WO2(TeO3) (space group Cc), electrons by HSE06 with spin–orbit coupling -> largest ratio of power factor to scattering time at 300 K 22 ×10¹⁰ W/(m K² s), largest ratio of power factor to scattering time at 600 K 38 ×10¹⁰ W/(m K² s), largest ratio of power factor to scattering time at 900 K 44 ×10¹⁰ W/(m K² s)
orthorhombic lithium dihydrogen phosphate (space group Pna2<sub>1</sub>) by DFT (r2SCAN) -> strongest IR peak position 2693 1/cm, highest infrared intensity among the vibrational modes 2562 km/mol, total intensity of the IR-active modes 9051 km/mol, highest LO frequency of the IR-active modes 3289 1/cm
trigonal AuNiAgF<sub>6</sub> (space group P-31c), at 300 K by r2SCAN+U -> frequency at 50% cumulative lattice thermal conductivity for 100 nm grains 43 1/cm, frequency at 90% cumulative lattice thermal conductivity for 100 nm grains 122 1/cm
Fe2VSe4 (space group C2/m) by r2SCAN+rVV10 -> volume 19 A^3/atom